crystal; symmetry; case; theory; remark; result
GeO2; P3121; B migration by the interstitial mechanism, α-quartz, charge +1; HSE06 hybrid DFT; -; 3D migration barrier 2.89 eV
hafnium oxide (HfO2); P21/c; argon hopping between interstitial positions, monoclinic, q=0; HSE06 hybrid DFT; -; energy barrier for migration within the (1 0 0) plane 2.53 eV
ZnTe; -; Al migration by the interstitial mechanism, zinc-blende, charge +3; r2SCAN meta-GGA; "In r2SCAN a form with the displaced host atom further from the guest, or the host further rearranged, lies up to 0.5 eV below the lowest compact form; this method missed its lab check"; 3D migration barrier 0.91 eV
germanium (Ge); Fd-3m; zinc hopping between interstitial positions, diamond-cubic, q=+2; HSE06 hybrid DFT; -; 3D migration barrier 0.25 eV